Simulation summary

With r2SCAN, we obtain for La substituting for Ti (6-fold site) in Ti3C2Si (P63/mmc) (5.56% La) a DOS within ~0.4 eV of EF of 0.311 states/eV per atom.
With optB88-vdW, we obtain for the V_Ni^{0} defect (site 2 of 2) in RuNi3Si8 (Fmmm) (vs. pure elements, 24 atoms/cell) (remark: doubtful: it includes the strain energy of another functional's geometry) a defect formation enthalpy ΔHf of 1.82 eV.
Calculations on the V_Rh^{0} defect in Rh2Ga5 (P-1) (simulation box of 28 atoms) with r²SCAN+SOC yield a DOS within ~0.4 eV of EF of 0.247 states/eV per atom.
With mBEEF, we obtain for a neutral He interstitial in Y3Si2 (P4/mbm) (30-atom cell, Y-rich) (remark: doubtful: it includes the strain energy of another functional's geometry) a defect formation enthalpy ΔHf of 1.94 eV.
With HSE06, we obtain for the (001) surface plane of scheelite-type RbO4I (film thickness 12.9 Å) a surface energy per unit area of 0.13 J/m².
Calculations on LaYInGa (P4mm) with MS1 yield a DOS within ~0.4 eV of EF of 0.591 states/eV per atom.
With r2SCAN, we obtain for the Ba_i^{0} defect in Ba8SrPt4 (P-1) (simulation box of 26 atoms) a DOS within ~0.4 eV of EF of 0.736 states/eV per atom.
With PBEsol, we obtain for the S_O defect (site 2 of 3) in Sr2Cu3O5 (Cmmm) (1 in every 20 substituted) a DOS within ~0.4 eV of EF of 0.282 states/eV per atom.
With LDA, we obtain for a neutral Ag-on-In antisite in Ca2AgIn (Fm-3m) (32-atom cell) a DOS within ~0.4 eV of EF of 0.652 states/eV per atom.
Calculations on the V_Ba^{0} defect in Ba2SrPt7B2 (C2/m) (vs. pure elements, 36 atoms/cell) with MACE-MPA-0 (machine-learned potential) yield a defect formation enthalpy ΔHf of 1.05 eV.
With r²SCAN+D4, we obtain for Se substituting for C (6-fold site) in Al6C3N2 (R-3m) (1 in 12) (remark: doubtful) a net μ_spin per cell of 0.444 μ_B and a maximum local spin moment of 0.019 μ_B.
Calculations on the (11-20) surface plane of TiNbNi2Zn2 (P-3m1) (film thickness 8.5 Å) with N12 yield an E_vac − EF of 4.32 eV.
Calculations on ScHf5C6 (C2/m) with r2SCAN yield a DOS within ~0.4 eV of EF of 0.220 states/eV per atom.
Calculations on the Se_Al defect in NiAs-type aluminium phosphide (1 in every 18 substituted) with r2SCAN yield a DOS within ~0.4 eV of EF of 0.087 states/eV per atom.
Calculations on SrSc4Zn5 (P4/mmm) with PET-OMat-S (machine-learned potential) yield an elastic stiffness constant C44 of 46.16 GPa, a Poisson's ratio (Voigt–Reuss–Hill average) of 0.267, a polycrystalline longitudinal sound velocity of 4.668 km s⁻¹, a polycrystalline shear wave velocity of 2.633 km s⁻¹ and a θD from elastic constants of 318.3 K.
With r2SCAN, we obtain for the (100) surface of MgMnGe (P4/nmm) (5.7 Å film) a total magnetic moment per atom of 1.09 Bohr magnetons per atom.
Calculations on the Pb_Sb defect in Zr5RuSb3 (P6_3/mcm) (1 in every 12 substituted) with r²SCAN+SOC (remark: doubtful: it includes the strain energy of another functional's geometry) yield a substitution energy of 0.63 eV.
With PBEsol, we obtain for the (110) surface plane of L21 TaNi2Al (film thickness 8.4 Å) an E_vac − EF of 4.51 eV.
With SevenNet-l3i5 (machine-learned potential), we obtain for Sc6O3N2 (C2/m) a Hill shear modulus of 79.05 GPa, a VRH Young's modulus of 204.4 GPa, a max. Γ phonon freq. (computed cell) of 482.2 cm^-1, a mixing enthalpy with respect to C2/m Sc6N5 and C2/m Sc6O5 of -61.66 meV/atom, a Poisson's ratio (Voigt–Reuss–Hill average) of 0.293 and a polycrystalline longitudinal sound velocity of 8.038 km s⁻¹.
Calculations on CaRhSb2 (P4/nmm) with vdW-DF3-opt1 (remark: doubtful) yield a DOS within ~0.2 eV of EF of 0.717 states/eV per atom.
Calculations on Li2CuRhO4 (P2/m) with optB86b-vdW yield a DOS within ~0.4 eV of EF of 0.474 states/eV per atom, a spin polarization around the Fermi energy of -2.84 % and a maximum local spin moment of 0.397 μ_B.
Calculations on Hf2Zr2Ir2CoNi (P-4m2) with PBEsol yield a DOS within ~0.4 eV of EF of 0.911 states/eV per atom, a spin polarization around the Fermi energy of -6.82 %, a maximum local spin moment of 0.862 μ_B and a mixing enthalpy with respect to F-43m HfZrIrCo and F-43m HfZrIrNi of 2.181 meV/atom.
With r²SCAN+D3(BJ)-ATM, we obtain for Ba3Se2Po (P-3m1) a me* of 0.40 mₑ.
With HSE06, we obtain for Fe5CoPt4 (Pmmm) (remark: doubtful: it includes the strain energy of another functional's geometry) an enthalpy of formation of -0.46 eV per atom.